{"formula": "alpha-quartz silicon dioxide", "sg": "P3221, #154", "case": "defect pair of a B atom occupying a Si lattice site and a C atom occupying an O lattice site (B_{Si}–C_{O}), net charge +1 e", "xc": "r2SCAN", "Bader charge of O (one atom 3.2 Å from the defect's centre) [e]": -1.61, "Bader charge of Si (one atom 3.2 Å from the defect's centre) [e]": 3.23, "Bader charge of Si (one atom 3.4 Å from the defect's centre) [e]": 3.21, "Bader charge of O (mean over 2 atoms 3.5 Å from the defect's centre) [e]": -1.62, "Bader charge of Si (one atom 3.7 Å from the defect's centre) [e]": 3.23, "Bader charge of O (one atom 3.9 Å from the defect's centre) [e]": -1.61}
{"formula": "monoclinic hafnium dioxide", "case": "defect pair of a S atom occupying an O lattice site and a N interstitial defect (S_{O}–N_{i}), charge state -3, at the O site coordinated by 3 Hf at 2.04–2.14 Å", "xc": "r2SCAN", "Bader charge of O (one atom 4.8 Å from the defect's centre) [e]": -1.34, "Bader charge of O (one atom 5.2 Å from the defect's centre) [e]": -1.31, "Bader charge of Hf (one atom 6.0 Å from the defect's centre) [e]": 2.52}
{"formula": "hydroxylated α-Al2O3(1-102), with 4.1 terminal OH and 4.1 bridging OH per nm²", "case": "surface O atom (bonded to H and Al, and to Hf of the adsorbate; 0.1 Å above the adsorbate-free surface's top heavy atom; one of 2 alike) beside the adsorbed product of the step O-H* + HfCl4 → O-HfCl3* + HCl, coverage 0.82 per nm²", "xc": "r2SCAN on r2SCAN+rVV10 geometries", "remark": "the product may have lower forms", "Bader charge of O (ground state) [e]": -1.42, "Bader charge of O (with the core hole, counting its charge) [e]": -0.89, "range of the initial-state O 1s shifts over the like atoms (highest less lowest) [eV]": 0.23}